gaseous SiHEt⁺, doublet, cation of: ethylhydridosilicon | ωB97X-D3(BJ) | Hirshfeld charge on Si 0.64 e | Hirshfeld charge of the lone H atom attached to the central Si atom 0.02 e | net Hirshfeld charge on the Et ligand 0.34 e | Hirshfeld spin density on Si 0.75 | integrated spin density on the monoatomic H ligand of the central Si (Hirshfeld partitioning) 0.09 | ethyl group Hirshfeld spin population 0.16
gaseous SiH2(OEt)2⁺, doublet, cation of: diethoxysilane | ωB97X-D3(BJ) | Hirshfeld charge on Si 0.54 e | Hirshfeld charge q per single-atom H ligand on the central Si -0.02 e | least positive Hirshfeld charge on one ethoxo ligand 0.02 e | most positive Hirshfeld charge on one ethoxo ligand 0.48 e | Hirshfeld spin density on Si 0.03 | spin population (Hirshfeld) of each terminal hydrogen attached to the central silicon 0.03
gaseous Si(OH)(OEt)3, name: triethoxy(hydroxy)silane | ωB97X-D3(BJ) | Hirshfeld charge on Si 0.55 e | Hirshfeld partial charge of the OH fragment -0.14 e | Hirshfeld charge on each ethoxo ligand -0.13 e
gaseous SiClI2⁺, singlet, cation of: chlorodiiodosilyl radical | ωB97X-D3(BJ) | Hirshfeld charge on Si 0.42 e | Hirshfeld charge on Cl 0.08 e | Hirshfeld (stockholder) charge of each I atom 0.25 e
gaseous Si(NMe2)2(OMe), name: bis(dimethylamido)(methoxo)silicon | ωB97X-D3(BJ) | Hirshfeld charge on Si 0.34 e | least positive Hirshfeld partial charge on a dimethylamido (NMe2) ligand -0.11 e | maximum dimethylamido ligand charge (Hirshfeld) -0.08 e | Hirshfeld partial charge on the methoxido ligand -0.16 e | Hirshfeld spin density on Si 0.66 | min. Hirshfeld spin pop., single NMe2 ligand 0.11
gaseous SiH2(NMe3), name: dihydrido(trimethylamine)silicon | ωB97X-D3(BJ) | Hirshfeld charge on Si -0.09 e | Hirshfeld charge q per single-atom H ligand on the central Si -0.13 e | Hirshfeld charge on the trimethylamine ligand 0.35 e
gaseous SiH3(OCH2CF3)⁻, doublet, anion of: (2,2,2-trifluoroethoxy)silane | ωB97X-D3(BJ) (remark: the ion is at best metastable) | Hirshfeld charge on Si -0.06 e | minimum q_Hirshfeld among terminal H ligands of the central Si atom -0.18 e | most positive Hirshfeld partial charge on a single terminal H at the Si centre -0.13 e | Hirshfeld charge on the 2,2,2-trifluoroethoxo ligand -0.49 e | Hirshfeld spin density on Si 0.65 | lowest net Hirshfeld spin on a single-atom hydrogen ligand of the silicon center 0.01
gaseous SiH2(NsBu2), name: (di-sec-butylamido)dihydridosilicon | ωB97X-D3(BJ) | Hirshfeld charge on Si 0.18 e | Hirshfeld charge q per single-atom H ligand on the central Si -0.08 e | Hirshfeld charge on the di-sec-butylamido ligand -0.02 e | Hirshfeld spin density on Si 0.68 | spin population (Hirshfeld) of each terminal hydrogen attached to the central silicon 0.05 | Hirshfeld spin population on the di-sec-butylamido ligand 0.20
gaseous Si(nPr)F3⁺, doublet, cation of: trifluoro(propyl)silane | ωB97X-D3(BJ) | Hirshfeld charge on Si 0.73 e | Hirshfeld charge on the propyl ligand 0.64 e | Hirshfeld (stockholder) charge of each F atom -0.12 e | Hirshfeld spin density on Si 0.15 | Hirshfeld spin population on the propyl ligand 0.76 | Hirshfeld spin population ρ_spin of each F 0.04
gaseous SiBr2I2, name: dibromodiiodosilane | ωB97X-D3(BJ) | Hirshfeld charge on Si 0.20 e | Hirshfeld (stockholder) charge of each Br atom -0.07 e | Hirshfeld (stockholder) charge of each I atom -0.03 e
gaseous SiMe3(SMe)⁺, doublet, cation of: (methanethiolato)trimethylsilane | ωB97X-D3(BJ) | Hirshfeld charge on Si 0.43 e | charge per CH3 ligand (Hirshfeld) 0.01 e | Hirshfeld charge on the methanethiolato ligand 0.53 e | Hirshfeld spin density on Si 0.03 | Hirshfeld spin population of each methyl group bound to the central atom 0.03 | Hirshfeld spin population on the methanethiolato ligand 0.93
gaseous SiPh(OMe)3⁺, doublet, cation of: trimethoxy(phenyl)silane | ωB97X-D3(BJ) | Hirshfeld charge on Si 0.54 e | Hirshfeld charge on the phenyl ligand 0.69 e | net Hirshfeld charge per methoxo group -0.08 e | Hirshfeld spin density on Si 0.02 | Hirshfeld spin population on the phenyl ligand 0.93 | Hirshfeld spin on each OCH3 ligand 0.01
gaseous SiH2Cl2⁺, doublet, cation of: dichlorosilane (DCS) | ωB97X-D3(BJ) | Hirshfeld charge on Si 0.54 e | Hirshfeld (stockholder) charge of each H atom 0.01 e | Hirshfeld (stockholder) charge of each Cl atom 0.22 e | Hirshfeld spin density on Si 0.01 | Hirshfeld spin population ρ_spin of each H 0.00 | Hirshfeld spin population ρ_spin of each Cl 0.50
gaseous SiH3(NH2), name: aminosilane | ωB97X-D3(BJ) | Hirshfeld charge on Si 0.34 e | Hirshfeld charge q per single-atom H ligand on the central Si -0.08 e | amido ligand charge (Hirshfeld) -0.09 e
gaseous SiMe3(dmp), name: (3-dimethylaminopropyl)trimethylsilane | ωB97X-D3(BJ) | Hirshfeld charge on Si 0.38 e | charge per CH3 ligand (Hirshfeld) -0.10 e | Hirshfeld charge on the 3-dimethylaminopropyl ligand -0.08 e
gaseous Si(NEtMe)(OMe)2⁺, singlet, cation of: (ethylmethylamido)dimethoxosilicon | ωB97X-D3(BJ) | Hirshfeld charge on Si 0.75 e | sum of Hirshfeld atomic charges over the ethylmethylamido ligand 0.19 e | net Hirshfeld charge per methoxo group 0.03 e